Relaxed structures from a DFT study of CoCp(CO)2 adsorbed on bare β-Si3N4(0001)

They can include metastable forms and reference structures, such as a clean host or a free molecule. Learned potentials proposed many of the starting structures, and made any amorphous part.

A slab (C7CoH23N60O2Si45), relaxed in r2SCAN+rVV10 with the first 60 atoms held:
138
Lattice="13.1581 0 0 -6.5791 11.3953 0 0 0 28" pbc="T T F"
H 10.907 0.976 5
H 6.859 1.361 5
H 1.971 1.461 5
H 4.328 4.775 5
H 0.28 5.159 5
H 8.55 5.26 5
H -2.251 8.573 5
H 6.859 8.957 5
H 1.971 9.058 5
H 4.546 1.866 5.36
H -0.657 2.727 5.36
H 9.268 3.005 5.359
H -2.033 5.664 5.36
H 5.922 6.525 5.36
H 2.689 6.803 5.359
H 4.546 9.463 5.36
H -0.657 10.323 5.36
H -3.89 10.602 5.359
N 8.772 0 6.197
Si 10.487 0.212 6.197
Si 7.731 1.379 6.197
Si 1.52 2.207 6.197
N -0.203 2.392 6.197
N 4.609 2.426 6.197
N 8.752 2.779 6.197
N 2.193 3.798 6.197
Si 3.908 4.011 6.197
Si 1.152 5.177 6.197
Si 8.099 6.006 6.197
N -1.97 6.225 6.197
N 6.376 6.191 6.197
N 2.173 6.577 6.197
N -4.386 7.597 6.197
Si -2.672 7.809 6.197
Si 7.731 8.975 6.197
Si 1.52 9.804 6.197
N -0.203 9.989 6.197
N 4.609 10.023 6.197
N -4.406 10.375 6.197
N 4.386 0 7.649
N 10.985 1.02 7.649
N 1.97 1.372 7.649
N 6.782 1.406 7.649
Si 5.059 1.591 7.649
Si -1.152 2.42 7.649
Si 9.251 3.586 7.649
N -2.193 3.799 7.649
N 4.406 4.818 7.649
N 0.203 5.205 7.649
N 8.549 5.171 7.649
Si -1.52 5.389 7.649
Si 5.427 6.218 7.649
Si 2.672 7.384 7.649
N 4.386 7.597 7.649
N -2.173 8.617 7.649
N 1.97 8.969 7.649
N 6.782 9.003 7.649
Si 5.059 9.188 7.649
Si -1.152 10.017 7.649
Si -3.908 11.183 7.649
N 8.765 0.005 9.117
Si 10.498 0.179 9.096
Si 7.746 1.404 9.078
Si 1.509 2.211 9.107
N -0.217 2.386 9.107
N 4.658 2.407 9.123
N 8.74 2.822 9.113
N 2.213 3.797 9.119
Si 3.939 3.982 9.076
Si 1.175 5.19 9.065
Si 8.067 6.015 9.065
N -1.918 6.23 9.115
N 6.349 6.16 9.108
N 2.143 6.616 9.108
N -4.388 7.602 9.125
Si -2.661 7.796 9.077
Si 7.722 8.993 9.1
Si 1.493 9.807 9.072
N -0.234 9.955 9.11
N 4.64 10.011 9.091
N -4.411 10.403 9.119
N 10.922 1.029 10.537
Si -1.242 2.422 10.518
N 4.36 4.82 10.55
N 0.236 5.071 10.537
N 8.6 5.237 10.527
N 6.772 8.921 10.548
N 2.022 9.04 10.53
Si -3.863 11.248 10.548
N 2.007 1.422 10.569
N 6.832 1.351 10.564
Si 9.233 3.616 10.631
N -2.204 3.82 10.594
Si -1.481 5.39 10.627
Si 5.404 6.226 10.622
Si 2.652 7.417 10.629
N 4.363 7.577 10.558
N -2.272 8.652 10.565
Si 5.009 9.177 10.619
N -2.168 11.389 10.627
Si 5.106 1.587 10.653
Si -1.125 9.997 10.65
Si 7.995 1.481 11.811
Si 3.86 3.788 11.791
Si 1.399 5.248 11.758
Si 7.935 6.117 11.797
Si -2.706 7.547 11.772
Si 1.426 10.021 11.786
N -0.216 2.258 11.938
N -4.525 10.391 11.922
Si 10.613 0.114 12.003
N 8.726 2.889 12.049
N -1.893 6.196 12.039
N 6.355 6.27 12.025
N 2.161 6.626 12.027
Si 7.709 8.883 11.96
N -0.168 10 12.025
N 4.542 9.978 11.967
Si 1.569 2.136 12.11
N 4.607 2.391 12.05
N 2.196 3.808 12.237
N 8.831 0.06 12.288
N 8.797 7.55 12.254
C -0.475 1.442 12.97
C -5.283 10.786 12.971
O 11.451 1.023 13.184
O 7.178 9.672 13.359
Co 1.093 0.957 13.89
H 3.669 1.577 14.847
H 1.716 3.425 15.125
C 2.658 1.395 15.179
C 1.621 2.367 15.308
C 2.099 0.131 15.511
H -3.955 10.583 15.483
C 0.437 1.688 15.725
C 0.725 0.307 15.856
H -0.53 2.146 15.872
H 6.608 10.923 16.122

A slab (C7CoH23N60O2Si45), relaxed in r2SCAN+rVV10 with the first 60 atoms held:
138
Lattice="13.1581 0 0 -6.5791 11.3953 0 0 0 28" pbc="T T F"
H 10.907 0.976 5
H 6.859 1.361 5
H 1.971 1.461 5
H 4.328 4.775 5
H 0.28 5.159 5
H 8.55 5.26 5
H -2.251 8.573 5
H 6.859 8.957 5
H 1.971 9.058 5
H 4.546 1.866 5.36
H -0.657 2.727 5.36
H 9.268 3.005 5.359
H -2.033 5.664 5.36
H 5.922 6.525 5.36
H 2.689 6.803 5.359
H 4.546 9.463 5.36
H -0.657 10.323 5.36
H -3.89 10.602 5.359
N 8.772 0 6.197
Si 10.487 0.212 6.197
Si 7.731 1.379 6.197
Si 1.52 2.207 6.197
N -0.203 2.392 6.197
N 4.609 2.426 6.197
N 8.752 2.779 6.197
N 2.193 3.798 6.197
Si 3.908 4.011 6.197
Si 1.152 5.177 6.197
Si 8.099 6.006 6.197
N -1.97 6.225 6.197
N 6.376 6.191 6.197
N 2.173 6.577 6.197
N -4.386 7.597 6.197
Si -2.672 7.809 6.197
Si 7.731 8.975 6.197
Si 1.52 9.804 6.197
N -0.203 9.989 6.197
N 4.609 10.023 6.197
N -4.406 10.375 6.197
N 4.386 0 7.649
N 10.985 1.02 7.649
N 1.97 1.372 7.649
N 6.782 1.406 7.649
Si 5.059 1.591 7.649
Si -1.152 2.42 7.649
Si 9.251 3.586 7.649
N -2.193 3.799 7.649
N 4.406 4.818 7.649
N 0.203 5.205 7.649
N 8.549 5.171 7.649
Si -1.52 5.389 7.649
Si 5.427 6.218 7.649
Si 2.672 7.384 7.649
N 4.386 7.597 7.649
N -2.173 8.617 7.649
N 1.97 8.969 7.649
N 6.782 9.003 7.649
Si 5.059 9.188 7.649
Si -1.152 10.017 7.649
Si -3.908 11.183 7.649
N 8.78 0.004 9.117
Si 10.501 0.186 9.078
Si 7.746 1.4 9.072
Si 1.478 2.195 9.076
N -0.245 2.359 9.123
N 4.658 2.433 9.108
N 8.738 2.822 9.11
N 2.181 3.781 9.119
Si 3.907 3.984 9.065
Si 1.16 5.185 9.107
Si 8.082 6.004 9.077
N 6.354 6.143 9.115
N -1.944 6.215 9.119
N 2.175 6.592 9.107
N -4.381 7.596 9.125
Si -2.652 7.808 9.1
Si 7.754 8.999 9.065
Si 1.485 9.81 9.096
N -0.229 9.968 9.091
N 4.653 10.012 9.113
N -4.42 10.413 9.108
N 6.818 1.326 10.53
N 1.993 1.41 10.549
N 4.274 4.857 10.537
Si -1.487 5.318 10.548
Si 2.718 7.461 10.518
N -2.239 8.666 10.548
N 6.814 8.926 10.527
N 2.009 9.018 10.537
N 4.38 0.03 10.557
N 10.911 1.004 10.564
Si 5.097 1.591 10.629
N 10.947 3.779 10.627
N 0.228 5.148 10.569
N 8.629 5.238 10.565
Si 5.408 6.184 10.627
N 4.41 7.595 10.594
Si 5.094 9.188 10.631
Si -1.136 10.066 10.619
Si -3.889 11.199 10.622
Si -1.179 2.381 10.653
Si 9.22 3.573 10.651
Si 7.965 1.351 11.786
Si 1.35 2.36 11.791
Si 3.845 3.761 11.758
Si 7.889 6.167 11.773
Si 7.909 9.061 11.797
Si 3.864 11.328 11.811
N -1.897 6.32 11.923
N 2.064 6.654 11.938
N 4.657 2.412 12.027
N 8.744 2.742 12.025
N 6.312 6.138 12.04
Si -2.741 7.874 11.96
Si 1.371 9.744 12.003
N 4.718 9.991 12.049
N -0.209 10.07 11.967
N -4.327 10.353 12.025
N -0.233 2.41 12.05
Si 1.065 5.17 12.11
N 2.2 3.79 12.236
N 8.719 7.598 12.254
N 2.215 11.313 12.289
C -1.176 6.778 12.972
C 1.485 7.287 12.97
O 1.738 8.563 13.185
O -1.792 7.939 13.36
Co 0.282 6.17 13.89
H -0.478 3.63 14.841
H 2.103 4.384 15.115
C -0.125 4.594 15.175
C 1.237 5 15.302
H -2.013 5.735 15.488
C -0.934 5.713 15.514
C 1.249 6.363 15.723
C -0.089 6.81 15.859
H 2.133 6.966 15.87
H -0.41 7.802 16.13
